Computed values

Q: What does r2SCAN+rVV10 give for the reaction aniline → NHPh* + H* (by N-H scission, opening one of the surface's Si-Si bonds) on Si(100)-(2×1):OH,H (one pair per dimer, OH confined to one side of the dimer row) (surface cell area 1.18 nm²) (remark: the saddle covers only part of the step)?
A: The H-Si distance at the transition state (a bond that the reaction forms) is 2.39 Å, the N-Si distance at the transition state (a bond that the reaction forms) is 1.96 Å, the N-H distance at the transition state (a bond that the reaction breaks) is 1.03 Å, the Si-Si distance at the transition state (a bond that the reaction breaks) is 3.34 Å, the lower bound on the transition state's imaginary frequency is 119 cm-1 and the zero-point correction to the transition-state energy (relative to the separated reactants) is 0.03 eV.

Task: estimate the r2SCAN+rVV10 result for the reaction SiH2* → SiH* + H* (decomposition of an adsorbed fragment; the group's H moves to a surface Si atom that is bonded to its site) bridging neighbouring atoms of two dimers in one row (Si and Si) on otherwise adsorbate-free Si(001) 2×1 surface with one C atom in the subsurface directly under the adsorption site (2.36 nm² supercell).
Answer: H-Si distance at the transition state (a bond that the reaction forms) 1.89 Å, Si-H distance at the transition state (a bond that the reaction breaks) 1.64 Å and lower bound on the transition state's imaginary frequency 140 cm-1